DFT results

compound & symmetry & case & method & remark & result & experimental value \\
\hline
RhWNb$_{14}$ & Cmmm & neutral Nb vacancy (VNb) (site 4 of 6), supercell size: 32 atoms, reference: pure elements & hybrid DFT (HSE06) & doubtful: it includes the strain energy of another functional's geometry & energy of formation 3.76 eV & - \\
NiCoSrP$_{2}$ (100) surface & I-4m2 & film thickness 3.8 Å & hybrid DFT (HSE06) & - & maximum spin magnetic moment on a single atom 1.285 μ_B & - \\
KScTe4 & P4/nbm & - & WC & - & density of states within about 0.4 eV of the Fermi energy 0.296 states/eV per atom & - \\
ordered Ga$_{0.6}$Al$_{0.4}$P & C2 & - & DFT (LDA) & doubtful: it includes the strain energy of another functional's geometry & enthalpy of formation -0.51 eV/atom & - \\
MgBaGe & P2$_{1}$3 & neutral native Mg interstitial (Mg$_{i}$), supercell of 24 atoms & DD-RSH-CAM+SOC & - & calculated widest band gap in the vicinity of the Fermi level 0.244 eV; calculated HOMO-LUMO energy gap ΔE$_{HL}$ 0.000 eV & - \\
LaLiGe$_{2}$ & Pnma & neutral Li vacancy (VLi), supercell size: 32 atoms, reference: pure elements & MACE-MPA-0 (machine-learned potential) & - & energy of formation 1.13 eV & - \\
NiTi$_{2}$As (001) surface & P2$_{1}$/m & film thickness 13.1 Å & DFT (r2SCAN) & - & density of states within about 0.2 eV of the Fermi energy 0.980 states/eV per atom & - \\
Co2AgNi6Cu6 & Fmm2 & - & DFT (PBEsol) & - & density of states within about 0.4 eV of the Fermi energy 0.992 states/eV per atom; degree of spin polarisation around E$_{F}$ -52.04 %; maximum spin magnetic moment on a single atom 1.704 μ_B; enthalpy of mixing ΔH$_{mix}$ from the I4mm end members CoNi$_{2}$Cu$_{2}$ and AgNi$_{2}$Cu$_{2}$ 23.99 meV atom⁻¹ & - \\
LaY3Zr4O14 & R-3m & - & SevenNet-0 (machine-learned potential) & - & atomic volume 13.8 Å³/atom & - \\
Al$_{3}$Fe$_{2}$Ru & P4/mmm & neutral Fe-on-Ru antisite defect (FeRu), supercell size: 24 atoms, reference: pure elements & DFT (r2SCAN) & - & energy of formation 1.17 eV & - \\
Mn$_{2}$TiS$_{6}$ & P-3m1 & P replacing S (PS) (site 2 of 3), substituted fraction x = 1/24 & rVV10 & - & unit cell dimension a 3.407 Å; unit cell dimension c 16.45 Å; average distance from the impurity site to the 3 nearest atoms 2.368 Å; change in average atomic volume -1.030 % & - \\
In$_{2}$BaTe$_{4}$ (101) surface & P4/nbm & film thickness 8.1 Å & hybrid DFT (HSE06) & - & mean nearest-neighbour (NN) spacing 2.838 Å; extent of the slab's atomic coordinates along the surface normal 7.494 Å; minimum nearest-neighbour distance 2.625 Å & - \\
Rb2VAs2 & Ibam & - & DFT (r2SCAN) & - & maximum spin magnetic moment on a single atom 1.435 μ_B & - \\
Ag$_{2}$RhSr$_{4}$ & C2/m & - & MACE-MPA-0 (machine-learned potential) & - & polycrystalline shear modulus in the Voigt-Reuss-Hill approximation 11.65 GPa; isotropic Young's modulus in the Voigt–Reuss–Hill (VRH) scheme 30.13 GPa; ν (Hill average) 0.292; longitudinal sound velocity v$_{l}$ (polycrystalline) 2.931 km s⁻¹; transverse wave speed c$_{T}$ in a polycrystalline solid 1.587 km s⁻¹; elastic-constant Debye temperature T$_{D}$ 162.3 K & - \\
Bi$_{2}$Se$_{2}$Te & - & S replacing Se (SSe) (3-fold site) in a sheet, 7.14% S doping & hybrid DFT (HSE06) & - & out-of-plane distance between the outermost atoms 7.083 Å; average distance from the impurity site to the 3 nearest atoms 2.737 Å; per-atom area change ΔA/A$_{0}$ -0.272 % & - \\
wurtz-stannite CdCu$_{2}$SiS$_{4}$ & - & W replacing Cd (WCd), substituted fraction x = 1/4 & DD-r2SCANH & - & calculated widest band gap in the vicinity of the Fermi level 1.291 eV; calculated HOMO-LUMO energy gap ΔE$_{HL}$ 1.291 eV; net spin magnetisation per cell 2 μ_B; maximum spin magnetic moment on a single atom 1.065 μ_B & undoped CdCu2SiS4 (orthorhombic, Pmn21): band gap 2.45 eV \\